Within DFT (r2SCAN), an O atom (bonded to 1 In, 1 Ga and 1 Zn at 1.82 to 2.17 Å) in amorphous InGaZnO4 of low density (5.24 g/cm³) (defect-free, quenched sample 3) (remark: such values missed their lab check; a learned potential made the glass) is found to have an electric quadrupole coupling constant C_Q of the O-17 nucleus of 4.27 MHz and a ηQ of 0.09.